formula  symmetry  system  functional  remark  result  expt.
HfTe2 (hafnium telluride)  P-3m1  neutral Va_Te, 27-atom cell  r²SCAN  -  density of states within about 0.4 eV of the Fermi level 0.330 states/eV per atom  -
Pt-Au-Sn compound PtAuSn4  R-3m  Pb_Sn (10-fold site), 1 in 16  GGA-PBE  -  lattice constant a 4.729 Å; lattice constant c 23.16 Å; mean distance from the doped site to its 10 nearest neighbours 3.183 Å; change in volume per atom 0.734 %  -
ordered Ga0.8Al0.2Sb  Cm  P_Sb (site 1 of 5), 1 in 15  SCAN  -  theoretical widest gap near the Fermi level 0.349 eV; theoretical gap between filled and empty levels 0.349 eV  Ga0.8Al0.2Sb (alloy, F-43m): band gap = 0.94 eV (300 K, cast ingot, p-type 8.6e17 to 2.8e18 cm-3, optical)
TiCoSi (titanium cobalt silicide)  P-62m  (10-10) slab, 15.5 Å film  CHGNet 0.3.0 (machine-learned potential)  -  surface energy 1.75 J/m2  -
B2 PdAl(1 1 0) surface  -  6.5 Å film  GGA-PBEsol  -  surface energy 1.42 J/m2  -
ordered ZnS0.6Se0.4(1 0 0) surface  C2  17.3 Å film  GGA-PBEsol  -  mean distance to the nearest neighbour 2.302 Å; distance between the film's outermost nuclei 17.10 Å; shortest distance between two atoms 2.132 Å  -
OsSe2 (osmium selenide)  Pa-3  neutral Os_Se, 24-atom cell  r²SCAN  doubtful  density of states within about 0.4 eV of the Fermi level 0.246 states/eV per atom  -
Mo3CrN4 (molybdenum chromium nitride)  P-6m2  (11-20) slab, 7.0 Å film  GGA-PBEsol  doubtful  density of states within about 0.2 eV of the Fermi level 0.591 states/eV per atom  -
ordered WS1.75Te0.25  P3m1  P_S (site 2 of 7), 1 in 21  PBE+D3(BJ)  -  theoretical widest gap near the Fermi level 0.587 eV; theoretical gap between filled and empty levels 0.000 eV  -
ordered Ta0.5Nb0.5P  Imm2  neutral Nb_Ta, 32-atom cell, from the pure elements  r²SCAN  -  formation energy -0.16 eV  -
Ti3Nb3Al2C4 (titanium niobium aluminum carbide)  P-3m1  -  SevenNet-l3i5 (machine-learned potential)  -  shear modulus (Hill average) 87.43 GPa; Young's modulus (Hill average) 225.2 GPa; elastic constant C11 309.2 GPa; elastic constant C12 118.1 GPa; elastic constant C13 113.4 GPa; elastic constant C33 285.1 GPa  -
ScCu3In2O6 (scandium copper indium oxide)  C2/m  (0 1 0) slab, 14.8 Å film  PBE+U  -  ionization energy 4.40 eV  -
ZrNbCN(11-20) surface  R3m  6.4 Å film  GGA-PBEsol  -  surface energy 3.05 J/m2  -
LaScGe2Si2  P2  -  GGA-PBE  -  density 5.073 g/cm³; mean distance to the nearest neighbour 2.630 Å; lattice constant a 5.661 Å; lattice constant b 5.645 Å; lattice constant c 8.334 Å; β of the conventional cell 108.7 °  -
YTeCl(11-20) surface  P6_3mc  6.4 Å film  HSE06@PBE  -  ionization energy 5.43 eV  -
AlSb  F-43m  (110) surface, 8.7 Å film  HSE06@PBE  -  ionization energy 5.17 eV  ionisation energy = 5.22 eV (single crystal, (110) face, 2e+17 carriers per cm³, 300 K, p-type, photoemission threshold)